First-principles data

According to BLYP+D3, ZnPS3 [C2/m] has a harmonic average of the effective mass of holes over crystal directions of 0.640 m_0.
According to DFT (LDA), Mg2CdZnSO3 [Pm] has a harmonic average of the effective mass of holes over crystal directions of 0.516 m_0 and an alloy formation enthalpy from the Pm parent compounds Mg2CdZnO4 and Mg2CdZnS4 of 25.76 meV per atom.